Crystal	Symmetry	Method	ΔEf [eV atom⁻¹]
ordered CuTa0.25Nb0.75O3	C2	DFT-HSE06	-2.1
ZrTiSe2Te2	P2/m	vdW-DF3-opt2	-1.0
Tl2MnSnTe4	I-42m	MACE-MPA-0 (machine-learned potential)	-0.3
CsBe2Cl5	C2	DFT-PBEsol	-1.7